At the PBEsol level, Hf2 Li1 Re1 in Fm$\bar{3}$m shows a logarithmically averaged phonon energy ħω_log of 13.1 meV, a London penetration depth λ$_{L}$ in the clean limit of 47 nm, a ξ$_{0}$ (clean limit) of 755 nm, an electron–phonon coupling constant times mean square phonon energy of 151 meV² and a superconducting thermodynamic critical field B$_{c}$ at T = 0 K of 7 mT.